HSE06 on r2SCAN geometries gives an H atom (neighbours In at 2.23 Å (which has 5 O); nearest O at 1.76 and 2.51 Å; H at 2.27 Å) at an O vacancy holding two H (charge +1; as two H on metals; the missing O was bonded to 2 In, 1 Ga and 1 Zn; nearest metals Ga at 1.7 Å, Zn at 2.0 Å, In at 2.6 Å, In at 2.9 Å and Ga at 3.1 Å) in low-density amorphous InGaZnO4 (5.53 g/cm³) (remark: a learned potential made the glass; the structure isn't a minimum in HSE06; this form is never the stable one in HSE06) an isotropic ¹H hyperfine coupling of 882 MHz, a principal ¹H hyperfine value (smallest in size) of 877 MHz, a principal ¹H hyperfine value (middle in size) of 885 MHz and a principal ¹H hyperfine value (largest in size) of 886 MHz.